Calculated properties

Li2B2SeS3 in C2 / PBEsol+SOC (remark: doubtful: it includes the strain energy of another functional's geometry) / energy of mixing from LiBSe2 and LiBS2 in the I-42d structure: 1.719 meV/atom